Simulation summary

We ran GGA-PBEsol on Ba3SiI2 in Immm, orthorhombic and found that its formation energy from the elements is -1.23 eV/atom.